Compound	Symmetry	Method	Remark	Highest optical phonon frequency at Γ [cm⁻¹]
Gd3NiAg2	P4/mmm	GGA-PBEsol	without LO-TO splitting	127